Computed values

* Mn2NaO4 (Pnma): PBE+U largest single-site spin moment (m_max) 3.860 Bohr magnetons